Computed values

compound & case & functional & remark & segregation energy at the most stable site, relative to the most stable site in bulk Rh (negative = bound) [eV] \\
\hline
O at the symmetric Σ9 (221)[1$\bar{1}$0] tilt GB in Rh (fcc) & 1.15 solute atoms per nm² & RPBE & the same calculation in r2SCAN missed its lab check & -0.96 \\